[DFT-r2SCAN] BaLaON (Pmc21): mean electron effective mass = 0.50 m_e
[r²SCAN+rVV10] Tl4HgBr6 (P4/mnc): mean electron effective mass = 0.60 m_e
[r²SCAN+rVV10] KNaBeCl4 (P21/m): mean electron effective mass = 0.44 m_e
[r²SCAN+U] Co2Cr3O12 (Pbcn): mean electron effective mass = 2.00 m_e